Computed values

- ordered Ni3Si0.5Ge0.5 (space group R-3m), +0.5% uniaxial strain along [0001]: r²SCAN mean atomic volume 10.8 Å³/atom